Calculated properties

formula	symmetry	system	method	work function [eV]
CaPd2Au4(101) surface	I4/mmm	8.4 Å thick film	GGA-PBEsol	5.03
V4Rh5	-	(100) surface slab, ~8 Å thick ({110} of the parent cubic lattice), outermost Rh replaced by Ir	GGA-PBEsol	4.67
TaNi5(100) surface	Cmmm	5.4 Å thick film	HSE	4.58
SrRhGe3(100) surface	I4mm	8.8 Å thick film	HSE	3.77